DFT results

the gas-phase reaction Cu(hfac)(PF3) → Cu(hfac) + PF3 (hfac: hexafluoroacetylacetonato) was studied in PBE0-D3(BJ) (remark: this method missed its lab check), where its BDE at 298 K equals 142.7 kJ mol⁻¹ and its reaction entropy change at 298 K, 1 bar equals 156 J/(mol K).
Within r²SCAN-D4//PBE0-D3(BJ), the gas-phase reaction ZrCl3(NEtMe) → ZrCl3 + NEtMe (remark: not checked against measurements) is found to have a BDE at 298 K of 359.7 kJ mol⁻¹.